We ran r²SCAN on F at the Ru(0001)/Si-terminated 3C-SiC(111) coincidence interface (lowest-energy site, one solute atom per 0.76 nm², 4:3 surface unit cell match, twist angle 30°, SiC strain 1.4% and 1.4%) (remark: an idealized interface, with no sites tried inside the SiC) and found that its r_min(F–Si) measured from the solute is 1.65 angstrom, its net Bader charge of the F solute is -0.91 e and its V_Vor(F solute) is 15.1 Å3.